CaLaO2(O2) (Cm) by r2SCAN => saturation magnetic polarisation Js 0.13 T
monoclinic strontium metaniobate by r2SCAN => principal component of the electric field gradient at the strontium site 6.79 ×10²¹ V/m², asymmetry parameter of the electric field gradient at Sr 0.14, magnitude of e²qQ/h at the Sr site 50.0 MHz, highest Sr NQR frequency 8.33 MHz
Tl(NH3)2Cl (C2/c, #15) by r2SCAN with spin–orbit coupling => SOC-induced valence-band spin splitting 0.00 meV, spin-splitting parameter α of the valence band 0.00 eV Å, CB spin splitting 0.00 meV, spin-splitting parameter α of the conduction band 0.00 eV Å
BiRh3O6 (Cmmm, #65) by r2SCAN (remark: metallic, and in good metals electrons carry most of the heat) => ratio of bulk modulus to shear modulus 2.47, longitudinal speed of sound 6.18 km/s, speed of sound (transverse waves) 3.17 km/s, average speed of sound 3.55 km/s, ΘD 464 K, κ_min 1.3 W m⁻¹ K⁻¹
KFePt3O8 (Cm) by r2SCAN => principal component of the electric field gradient at the potassium site 3.02 ×10²¹ V/m², asymmetry parameter of the electric field gradient at K 0.46, magnitude of e²qQ/h at the K site 4.40 MHz, highest K NQR frequency 2.28 MHz, principal component of the electric field gradient at the iron site -2.48 ×10²¹ V/m², asymmetry parameter of the electric field gradient at Fe 0.24
NbVCl6 (P-31m, #162) by r2SCAN+U+rVV10 => effective valence band density of states (300 K) 2.2e+20 per cm³, spacing between the uppermost valence band and the next one of like spin 2.48 eV, energy separation between the spin-up and spin-down valence-band maxima 0.45 eV
Ni2AuGa (P4/mmm) by r2SCAN => principal component of the electric field gradient at the nickel site -3.63 ×10²¹ V/m², asymmetry parameter of the electric field gradient at Ni 0.26, magnitude of e²qQ/h at the Ni site 14.2 MHz, highest Ni NQR frequency 7.18 MHz, principal component of the electric field gradient at the gallium site -0.99 ×10²¹ V/m², asymmetry parameter of the electric field gradient at Ga 0.00
Np2ZrS6 (C2/m, #12) by r2SCAN+rVV10 => ΔE_hull 88 meV atom⁻¹, atomization energy per atom 5.58 eV atom⁻¹, crystallographic density Dx 5.88 g/cc, spin-orbit-corrected formation energy per atom -1.765 eV atom⁻¹